Computed values

crystal; space group; system; measured; theory; remark; result
MgFeCu₂; Cm; -; -; DFT-r2SCAN; -; "D_calc 6.28 g/cm3; E_compound − E_competing phases 54 meV per atom; cohesive energy 3.58 eV atom⁻¹; N(EF) 0.45 per eV per atom"
ZrNbMoN₅; C2/m; spin-unpolarized; -; DFT-r2SCAN; -; calculated direct gap Eg^dir 0.77 eV
Nb₄B; Cmcm; -; -; DFT-r2SCAN; -; "D_calc 8.05 g/cm3; E_compound − E_competing phases 152 meV per atom; cohesive energy 6.59 eV atom⁻¹; N(EF) 0.83 per eV per atom"
Zn₂GeO₃; C2/c; -; -; DFT-r2SCAN; -; enthalpy of formation -1.40 eV atom⁻¹
Ag₅Ge; P4/mmm; spin-unpolarized; -; DFT-r2SCAN; -; "D_calc 9.67 g/cm3; cohesive energy 2.94 eV atom⁻¹; N(EF) 0.272 per eV per atom"
Sc₆FeTe₂; P-62m; -; -; DFT-r2SCAN; -; "modulus of rigidity 42 GPa; tensile modulus 106 GPa"
Ti₅Cu₈Ga₃; Pmmm; -; -; DFT-r2SCAN; -; "D_calc 7.32 g/cm3; E_compound − E_competing phases 51 meV per atom; cohesive energy 4.16 eV atom⁻¹; N(EF) 0.30 per eV per atom"
B₆OS₆; P-3m1; -; -; r2SCAN+rVV10; -; B0 57 GPa
Ca₉Sn₃O₂; P-3m1; -; -; DFT-r2SCAN; -; net magnetization 0.00 μ_B/atom
W4Ge3; P4/nmm; -; -; DFT-r2SCAN; -; enthalpy of formation 0.11 eV atom⁻¹
6H-strontium manganese trioxide; -; -; SrMnO3 (cubic perovskite, Pm-3m): ordered moment = 2.6 μB (for Mn); r2SCAN+U; -; "largest atom-resolved magnetic moment 2.51 μ_B; saturation magnetization 0.00 T; energy advantage of parallel spin alignment over the best alternative arrangement -66 meV per magnetic atom"
w-boron nitride; P6₃mc; compare: structure; -; LDA against the same structure relaxed again; -; total energy in the local density approximation minus that of the lower structure in the attempt's report -44 meV per atom
Mn2Pd2Be; Immm; -; -; DFT-r2SCAN; -; "D_calc 8.05 g/cm3; cohesive energy 3.92 eV atom⁻¹; N(EF) 0.407 per eV per atom"
NH4CrCl3; Cc; -; -; r2SCAN+rVV10; -; "largest atom-resolved magnetic moment 3.37 μ_B; saturation magnetization 0.00 T; energy advantage of parallel spin alignment over the best alternative arrangement -52 meV per magnetic atom"
Nb2MoTe4; P-1; -; -; r2SCAN+rVV10; -; V/N 27.2 A^3/atom
Ni₂O(AsO₄); C2/c; -; -; r2SCAN+U; the magnetic order is undecided; net magnetization 0.38 μ_B/atom